* Pt2Sc2O7 [Fd-3m], holes: HSE06 + spin-orbit coupling Seebeck coefficient α for a doping density of 1e+18/cm³ at 900 K 837 μV K⁻¹, Seebeck coefficient α for a doping density of 1e+19/cm³ at 900 K 639 μV K⁻¹, Seebeck coefficient α for a doping density of 1e+20/cm³ at 900 K 440 μV K⁻¹, Seebeck coefficient α for a doping density of 1e+21/cm³ at 900 K 241 μV K⁻¹
* TiRuGe [Ima2, orthorhombic], positive charge carriers (holes): HSE06 + spin-orbit coupling Seebeck coefficient α for a doping density of 1e+18/cm³ at 900 K -3 μV K⁻¹, Seebeck coefficient α for a doping density of 1e+19/cm³ at 900 K -3 μV K⁻¹, Seebeck coefficient α for a doping density of 1e+20/cm³ at 900 K -2 μV K⁻¹, Seebeck coefficient α for a doping density of 1e+21/cm³ at 900 K 1 μV K⁻¹